Simulation summary

formula  symmetry  case  method  remark  result
bare, unpassivated (110) RuAl  -  surface Ru atom (bonded to 6 Al and 4 Ru, and to 2 C and Co of the adsorbate; 0.2 Å above the adsorbate-free surface's top heavy atom; one of 2 alike) beside intact adsorbed CoCp2, coverage 1.00 per nm²  PBEsol ΔSCF on r²SCAN+rVV10 geometries  its lab check passed, but had no case like this; partly dissociated, with a bond stretched by over 18%; may be in another magnetic state; its calibration, in a metal, may not carry over; at best metastable, as a reacted form is lower  Ru 3d5/2 BE (vs. E_F, one-point calibration to experiment) 279.03 eV
m-HfO2  -  pair made of oxygen-site carbon and hafnium-site lanthanum, on the O site with 4 Hf neighbours at a mean 2.20 Å, net spin 1 μB at charge -2 and 0 μB at charge -3, in a metastable form at charge -3  HISS + one-dimensional multiphonon theory with HSE06 coupling  the pair isn't bound at some charges; such values missed their lab check badly, and real capture can be far faster  electron capture cross-section σ_n at 300 K via direct multiphonon emission, defect charge q = -2 before capture 4.6e-21 cm²
InAl3As4  P-43m  B on As's site, an ordered alloy  r²SCAN with HSE06 band edges  not converged with the cell's size; such peaks were too low in GaN  emission peak energy for radiative electron capture in charge state -1 1.13 eV
the reaction Ni(tmeda)Cl2* + AlH2* → Ni(tmeda)Cl* + AlH2Cl* on Al-terminated Ni2Al3(10-11)  -  tmeda: tetramethylethylenediamine  harmonic transition-state theory on optB88-vdW//rev-vdW-DF2  the same calculation in rev-vdW-DF2 missed its lab check on barriers; a lower path, on which other bonds change too, may exist  log10 of the forward rate constant in s⁻¹ at 200 °C, per site at unit coverages 7.1; log10 of the forward rate constant in s⁻¹ at 300 °C, per site at unit coverages 8.1; log10 of the forward rate constant in s⁻¹ at 400 °C, per site at unit coverages 8.9; common logarithm of the rate constant of the back reaction in s⁻¹ per site, at 300 °C and unit coverages 3.3
monoclinic ZrO2  P2_1/c, no. 14  oxygen self-interstitial, net spin 0 μB at charge 0 and 1 μB at charge -1  DD-r²SCAN  a lower electronic state was found; one charge is never the lowest (negative U); from an extrapolated curve; such values missed their lab check  relaxation energy in charge state -1, from the equilibrium geometry of charge state 0 3.91 eV
SiO2 on the polar faces of Al0.25Ga0.75N  -  Al atom (bonded to 4 N at 1.80 to 1.91 Å; 1.8 Å from the defect's centre; 1.4 Å into the Al0.25Ga0.75N from the interface at the N face (000-1) of Al0.25Ga0.75N) at an N dangling bond (backed by two Al and one Ga) (charge -1; 1.1 Å into the Al0.25Ga0.75N from the interface at the N face (000-1) of Al0.25Ga0.75N) in a stack  r²SCAN ΔSCF on HSE06 geometries  atoms' shifts narrowly missed their lab check; one small model of the interface; the frozen core made Al's shifts 12% off in test molecules  Al 2p BE shift (reference: mean line position inside defect-free Al0.25Ga0.75N) -1.06 eV
the gas-phase dissociative electron attachment e⁻ + Sc(NH2)(OiPr)2 → Sc(NH2)(OiPr)⁻ + OiPr  -  -  ωB97M-V//ωB97X-D3(BJ)  not checked against measurements  thermochemical threshold at 0 K 4.40 eV
Si vacancy with added H near the interface of nitrided SiO2 on 4H-SiC(11-20)  -  2.2 Å into the 4H-SiC from interface 1  HISS  one site in one model; the passivant doesn't stay bonded at the defect; the defect moves or rebonds away from this site; includes a wider rearrangement of the stack; its rebonding leaves an atom further out short of a bond; its depth differs with its charge; the same calculation in HSE06 missed its lab check  (+3/+2) charge transition level above the VBM of 4H-SiC 0.93 eV
silicon vacancy close to the Si(111)/SiO2 interface  -  3.8 Å into the Si from interface 2, at a site bonded to 4 Si, Fermi level at the VBM of Si, against Si  HISS  one site in one model; a nearby site is lower; a lower state of another sort isn't counted; includes a wider rearrangement of the stack; the defect moves or rebonds away from this site; not checked against measurements  defect formation energy in charge state 0 3.98 eV
amorphous indium zinc oxide with an atomic In:Zn ratio of 2:1  -  In atom (bonded to 6 O; 3.66 Å from the defect) at an O vacancy (charge +2; the missing O was bonded to 2 In and 2 Zn; nearest metals Zn at 2.1 Å, In at 2.4 Å, Zn at 2.5 Å, In at 2.7 Å and In at 3.2 Å)  HSE06 on r²SCAN geometries  such values missed their lab check, which had only other elements; a learned potential made the glass  quadrupole coupling constant C_Q of ¹¹⁵In -166 MHz
amorphous indium gallium oxide with an atomic In:Ga ratio of 1:5  -  O atom (neighbours Ga at 1.80 Å (which has 4 O), Ga at 1.90 Å (5 O), Ga at 2.10 Å (5 O)), defect-free, quenched sample 4, 1 eV broadening, energy scale calibrated to ZnO's measured peak  r²SCAN with a full core hole  such values missed their lab check; a learned potential made the glass  photon energy at which the O K-edge absorption cross section first reaches 0.25 Mb 532.32 eV; E_centroid (O K-edge XAS, 528–548 eV) 538.79 eV; location of the 1st of 2 maxima in the O K-edge absorption cross-section 534.2 eV; position of the 2nd of 2 oxygen K-edge absorption peaks 538.9 eV
bixbyite In2O3  Ia-3  Be on In's site, charge 0, spin 1/2, on the In site with 6 O at a mean 2.19 Å, about C1 symmetry, nucleus: In with 6 O at 2.09 to 2.21 Å, 2.18 Å from the atom with the most spin  PBEsol on HSE06 geometries  a lower, rearranged state exists  ¹¹⁵In nuclear quadrupole coupling constant -145 MHz; N↑ − N↓ in the atom's Voronoi cell -0.007 electrons